Simulation summary

Calculations on an ordered monolayer of the silanetriol C2H8O3Si (O-H* + R-Si(OH)3 → O-Si(OH)2R* + H2O, R = ethyl) on hydroxylated α-Al₂O₃(0001) (15.3 bridging OH/nm²) (molecular coverage 5.11 nm⁻², 1 per periodic cell) with rev-vdW-DF2 (remark: this kind of calculation missed its lab check; such changes were mostly too negative; the silanes aren't cross-linked) yield a change in work function on coating (the step in the vacuum level, with no band bending) of 0.98 eV.
Calculations on the gas-phase reaction Ta(allyl)Cl4 → TaCl4 + allyl with a collision-limit estimate on r²SCAN-D4//PBE0-D3(BJ) (remark: not checked against measurements) yield a log10 of an upper bound on the high-pressure rate constant in s⁻¹ (200 °C) of 1.4, a log10 of an upper bound on the high-pressure rate constant in s⁻¹ (300 °C) of 4.4 and a log10 of an upper bound on the high-pressure rate constant in s⁻¹ (400 °C) of 6.6.
Calculations on the gas-phase DEA reaction PH₃ + e⁻ → PH₂ + H⁻ with CCSD(T)//ωB97X-D3(BJ) (remark: not checked against measurements) yield a thermochemical threshold energy at 0 K of 2.75 eV.
With RPBE//rev-vdW-DF2, we obtain for the reaction Ru(chd)* + O* → Ru(cyclo[CH2CHCHCHCHCH])* + OH* on Ru(10-11) (chd: 1,3-cyclohexadiene) (remark: this method puts whole depositions too far uphill) a reaction energy (each species adsorbed separately) of 0.25 eV.
Calculations on Al_Cu-V_Cu pair in AlCu₃ [Pmmn] (with b the longer of the a and b axes) with r²SCAN (remark: this method missed its lab check on diffusion in compounds) yield an effective formation energy (stoichiometric crystal at 300 °C) of 1.31 eV.
Calculations on a magnesium-on-germanium substitution in ordered Ge₀.₂₅Si₀.₇₅ [P4̄m2] (alloy with ordered site occupancies) with HSE06 (remark: may be too deep; this method missed its lab check) yield a transition level above valence band (0/-1) of 0.42 eV and a transition level below conduction band (0/-1) of 0.51 eV.
Calculations on an O atom (neighbours Ga at 1.84 Å (which has 4 O), In at 2.09 Å (4 O), In at 2.14 Å (5 O); 2.75 Å from the defect) at an O vacancy (charge +2; the missing O was bonded to 2 In and 1 Ga; nearest metals In at 2.1 Å, In at 2.3 Å, Ga at 2.7 Å, Ga at 3.3 Å and Ga at 3.9 Å) in InGaZnO₄ in a low-density amorphous state at 4.75 g/cm³ with r²SCAN (remark: such values missed their lab check; a learned potential made the glass) yield a quadrupole coupling C_Q of ¹⁷O of 6.16 MHz and a field-gradient asymmetry η of 0.33.
With rev-vdW-DF2, we obtain for MoO(CH3)Cl2 adsorbed on Mo(110) (remark: a bond is so stretched that an adsorbate may be little more than its pieces; some starts fell apart, so it may be short-lived) a longest C-H bond length within the adsorbate of 1.15 Å, a Mo-Cl bond length within the adsorbate of 2.47 Å and a Mo-O bond length within the adsorbate of 1.88 Å.
With RPBE//rev-vdW-DF2, we obtain for an adlayer of atomic O on Al/Ni-terminated NiAl(110) (0.94 nm² cell) (remark: not checked against measurements; the surface itself rearranges; at best metastable in rev-vdW-DF2; may be far too high, as forms that rebuild the surface were set aside) a mean formation energy per adsorbate (14.9 per nm², against O2(g)) of -2.72 eV.
Calculations on the reaction [C5H7O2]* + Ru(tmm)(CO)3 → [C5H7O2]Ru(tmm)(CO)2* + CO (Ru(tmm)(CO)3 = tricarbonyl(trimethylenemethane)ruthenium) at a full inhibitor layer of acetylacetone (enol) (bound by Hacac + NH2* → C5H7O2* + NH3; 3.4 per nm²), less one molecule per cell, on amorphous Si3N4 with 4.3 NH2 and 4.3 NH per nm² (1.16 nm² cell, gas at 10 Pa) with transition-state theory on rev-vdW-DF2//r²SCAN+rVV10 (remark: not checked against measurements; an unconfirmed saddle; its edge-sharing tetrahedra may be unusually reactive; one patch of a glass that a learned potential made; the slab has a lower form; with estimated vibrations) yield a Arrhenius activation energy of the reaction from the adsorbed state (250 °C) of 1.81 eV, a log10 of the rate constant of the reaction from the adsorbed state in s⁻¹ (250 °C) of -4.0, a log10 of the reverse rate constant in s⁻¹ (250 °C) of 6.0 and a log10 of the reaction probability per collision (250 °C) of -17.0.
With r²SCAN ΔSCF on HSE06 geometries, we obtain for an N atom (bonded to 1 H at 1.01 Å and 3 Ga at 1.95 to 1.98 Å; 1.1 Å into the GaN from the interface at the N face (000-1) of GaN) in a stack of HfO₂ film on the GaN(0001) substrate (remark: atoms' shifts narrowly missed their lab check; one small model of the interface) a core-level N 1s binding-energy shift (relative to the mean line inside the GaN) of 0.76 eV.
Calculations on SiH2(NEt2)2 adsorbed on bare TiN(100) (molecular adsorption, coverage 0.56 nm⁻²) with vdW-DF2 yield a shortest bond from adsorbate Si to surface N of 1.79 Å.
Calculations on a single Fe atom adsorbed on a free-standing 1H-MoS₂ monolayer containing one substitutional Re at one Mo site (as adsorbed) with r²SCAN+rVV10 yield a Bader charge of Fe of 0.68 e, a Hirshfeld moment of Fe of 2.02 μB, a net spin moment of 1 μB, a shortest Fe-S distance of 2.09 Å and a shortest Fe-Re distance of 2.52 Å.
With ωB97X-D3(BJ), we obtain for gaseous Cu(NH2)2⁺ (singlet, rearranged, cation of: diamidocopper) a Hirshfeld charge on the Cu atom of 0.67 e.
With ωB97M-V//r²SCAN+rVV10, we obtain for the reaction AlI3* → Al vacancy + AlI3(g) at a top Al atom (originally bonded to 5 F) on five-coordinate site of α-AlF₃(011̄2) (cell area 1.92 nm²) (remark: not checked against measurements; a state may be metastable) a desorption energy of the etch product of 2.60 eV.
Calculations on Co single atom on pristine 1T-phase HfS₂ monolayer, free-standing (adsorbed state, 48-atom supercell of the sheet) with r²SCAN+rVV10 yield a highest filled level relative to the vacuum (on the atom's side) of -5.51 eV and a lowest empty level relative to the vacuum (on the atom's side) of -4.92 eV.